DFT-r2SCAN run on a-InGaZnO (In:Ga:Zn = 1:3:2), O atom (bonded to 2 Ga and 1 Zn; 2.81 Å from the defect) at an O vacancy holding one H (charge -1; as H on metal; the missing O was bonded to 2 Ga and 1 Zn; nearest metals Zn at 1.2 Å, Ga at 1.8 Å, Ga at 2.2 Å, Zn at 3.1 Å and Zn at 3.6 Å) (remark: such values missed their lab check; a learned potential made the glass; metals trap two of the electrons, and in HSE06 such forms are almost never as stable as charge +1; includes a lasting rearrangement of the glass) finished: C_Q(¹⁷O) = 5.95 MHz, electric field gradient asymmetry parameter = 0.55
DFT-r2SCAN run on amorphous In-Zn oxide (In:Zn = 1:3), O atom (bonded to 1 In and 3 Zn; 3.28 Å from the defect) (the higher in coupling of 2 such) at an O vacancy holding one H (charge -1; as H on metal; the missing O was bonded to 4 Zn; nearest metals Zn at 1.3 Å, Zn at 1.7 Å, Zn at 1.7 Å, Zn at 2.8 Å and In at 3.3 Å) (remark: such values missed their lab check; a learned potential made the glass; it may ionize in a larger cell; metals trap two of the electrons, and in HSE06 such forms are almost never as stable as charge +1; includes a lasting rearrangement of the glass) finished: C_Q(¹⁷O) = -2.62 MHz, electric field gradient asymmetry parameter = 0.66
DFT-r2SCAN run on a-InZnO (In:Zn = 2:1), O atom (bonded to 4 In; 2.92 Å from the defect) at an O vacancy (charge 0; the missing O was bonded to 3 In; nearest metals In at 1.4 Å, In at 2.1 Å, In at 2.4 Å, In at 3.3 Å and In at 3.3 Å) (remark: such values missed their lab check; a learned potential made the glass) finished: C_Q(¹⁷O) = 2.12 MHz, electric field gradient asymmetry parameter = 0.52
HSE06 on r²SCAN geometries run on a-InGaZnO₄ (cooling rate 3 K/ps), O atom (bonded to 1 In, 1 Ga and 1 Zn at 1.87 to 2.10 Å), melt-quench model no. 8, without defects (remark: such values missed their lab check; a learned potential made the glass) finished: C_Q(¹⁷O) = -4.84 MHz
HSE06 on r²SCAN geometries run on a-InGaZnO (In:Ga:Zn = 10:1:1), O atom (bonded to 3 In; to 4 In without the defect; 2.26 Å from the defect) at an O vacancy (charge +2; the missing O was bonded to 3 In and 1 Zn; nearest metals Zn at 2.1 Å, In at 2.2 Å, In at 2.3 Å, In at 2.3 Å and Ga at 3.4 Å) (remark: such values missed their lab check; a learned potential made the glass) finished: C_Q(¹⁷O) = 4.08 MHz
HSE06 on r²SCAN geometries run on a-InGaZnO (In:Ga:Zn = 1:3:6), O atom (bonded to 2 In, 1 Ga and 1 Zn; 2.98 Å from the defect) at an O vacancy (charge 0; the missing O was bonded to 1 In, 2 Ga and 1 Zn; nearest metals Ga at 1.7 Å, Ga at 1.7 Å, Zn at 1.8 Å, In at 2.7 Å and Ga at 3.2 Å) (remark: such values missed their lab check; a learned potential made the glass; the sign means little, as η is near 1) finished: C_Q(¹⁷O) = 2.64 MHz
LAK on r²SCAN geometries run on a-InGaZnO (In:Ga:Zn = 3:1:2), O atom (bonded to 3 In and 1 Zn at 1.98 to 2.28 Å), melt-quench model no. 6, without defects (remark: such values missed their lab check; a learned potential made the glass) finished: C_Q(¹⁷O) = 2.27 MHz
r²SCAN with semicore states run on a-GaZnO (Ga:Zn = 5:1), O atom (bonded to 2 Ga and 1 Zn at 1.85 to 1.99 Å), melt-quench model no. 1, without defects (remark: such values missed their lab check; a learned potential made the glass) finished: C_Q(¹⁷O) = 3.06 MHz
HSE06 on r²SCAN geometries run on a-GaZnO (Ga:Zn = 1:1), O atom (bonded to 2 Ga and 1 Zn at 1.85 to 1.94 Å), melt-quench model no. 1, without defects (remark: such values missed their lab check; a learned potential made the glass) finished: C_Q(¹⁷O) = 4.75 MHz
DFT-r2SCAN run on amorphous In-Ga-Zn oxide (In:Ga:Zn = 3:1:1), O atom (bonded to 4 In; 3.71 Å from the defect) at interstitial H (charge +1; as a hydroxyl; nearest metals In at 2.4 Å, In at 2.8 Å, Zn at 2.8 Å, In at 2.8 Å and In at 2.9 Å) (remark: such values missed their lab check; a learned potential made the glass) finished: C_Q(¹⁷O) = 2.83 MHz, electric field gradient asymmetry parameter = 0.71
HSE06 on r²SCAN geometries run on a-InGaO (In:Ga = 1:5), O atom (neighbours Ga at 1.85 Å (which has 4 O), Ga at 1.99 Å (5 O), In at 2.15 Å (6 O); 2.32 Å from the defect) at interstitial H (charge -1; as H on metal; nearest metals Ga at 1.6 Å, Ga at 2.0 Å, Ga at 2.4 Å, In at 3.1 Å and Ga at 3.2 Å) (remark: such values missed their lab check; a learned potential made the glass; usually not the lowest form at this charge) finished: C_Q(¹⁷O) = 5.94 MHz, electric field gradient asymmetry parameter = 0.83
LAK on r²SCAN geometries run on a-InGaZnO (In:Ga:Zn = 1:1:4), O atom (bonded to 2 In and 2 Zn at 1.99 to 2.18 Å), melt-quench model no. 4, without defects (remark: such values missed their lab check; a learned potential made the glass; the sign means little, as η is near 1) finished: C_Q(¹⁷O) = -1.93 MHz